KTiSi2O6 in C2/c by r2SCAN+U → ΔE_f -3.02 eV atom⁻¹
CsLu5Se8 in Immm by r2SCAN with spin-orbit coupling → valence-band-edge valley splitting calculated with r²SCAN 0.000 meV
Ru2Se3S in P21 by r2SCAN+rVV10 → volume 16.9 A^3/atom
Rb3As7 in P21 by a learned potential, harmonic, on a structure that the potential relaxed and DFT didn't → MLIP-predicted lowest ω_opt(Γ) (< 0 if imaginary) -6 cm-1, highest zone-centre mode wavenumber from an ML force field neglecting LO/TO splitting 274 cm-1, minimum phonon frequency over cell-doubling q-points with a machine-learned interatomic potential (negative values denote imaginary frequencies) -8 cm-1, imaginary soft-mode frequency from an ML potential (most negative value, 0 if none) -9 cm-1, upper limit of the phonon spectrum predicted by an ML potential 274 cm-1
FeGaSb2 in I-42d by r²SCAN → maximum local magnetic moment 3.31 μ_B, magnetization 0.00 T, E(lowest non-FM order) − E(FM) -279 meV per magnetic atom
EuZnAsF in P4/nmm by r²SCAN → maximum local magnetic moment 6.72 μ_B, magnetization 0.00 T, E(lowest non-FM order) − E(FM) -1 meV per magnetic atom
Sr3Sc2Si3O12 in Ia-3d by r²SCAN → ΔE_f -3.41 eV atom⁻¹
CaBe(OH)4 in I222 by HSE06 → ΔE_f -1.81 eV atom⁻¹
Cu3Fe2Te2O12 in P1 by r²SCAN → maximum local magnetic moment 3.85 μ_B, magnetization 0.00 T
SrZn2 in Imma by r²SCAN → ρ 5.18 g cm⁻³, formation energy ΔE_cp relative to the most competing phases -11 meV per atom, E_coh per atom 1.83 eV atom⁻¹, electronic density of states at the Fermi level N(E_F) 0.52 per eV per atom
RbLi4AlO4 in C2221 by HSE06 → theoretical E_g 6.02 eV
Ba3VO3(BO3) in P-3 by r2SCAN+U → ΔE_f -2.92 eV atom⁻¹
Hf2Zr3GaAl3 in P63/mcm by r²SCAN → maximum local magnetic moment 0.17 μ_B, magnetization 0.06 T, absolute value of the spin polarization at E_F 28 %, E(lowest non-FM order) − E(FM) 6 meV per magnetic atom
CsFeTiO4 in Ima2 by r2SCAN+U → magnetization M 0.00 Bohr magnetons per atom
LiMgSb in P63mc by r2SCANh → theoretical E_g 1.89 eV
Co2O(PO4) in C2/c, transition: Néel by r2SCAN linear response, mean field → T_N^MFA (linear response) 785 K
Sc2Ir3Ge in P63/mmc by r²SCAN → magnetization M 0.00 Bohr magnetons per atom
CsZnSb in P63/mmc, start: HSE06 by GW (G0W0 from HSE06) → theoretical E_g 1.38 eV
EuZnF4 in I41/a by r²SCAN → ΔE_f -3.33 eV atom⁻¹
Fe3O2F5 in C2 by r2SCAN+U → maximum altermagnetic splitting ΔE_max 0.30 eV, average altermagnetic spin splitting 0.056 eV, E(lowest non-altermagnetic order) − E(lowest altermagnetic order) 19.8 meV per magnetic atom
SrLa2O4 in R-3m by r²SCAN → ρ 6.04 g cm⁻³, formation energy ΔE_cp relative to the most competing phases 22 meV per atom, E_coh per atom 6.46 eV atom⁻¹
VTc3Ru2Rh2 in Pmm2 by r²SCAN → volume 13.7 A^3/atom
trithallium lead pentabromide (Tl3PbBr5) in I4/mcm by PBE → ΔE_f -0.83 eV atom⁻¹
NiSi3P4 in I-42m by PBE → shear modulus of elasticity 61 GPa, Young's modulus of elasticity 154 GPa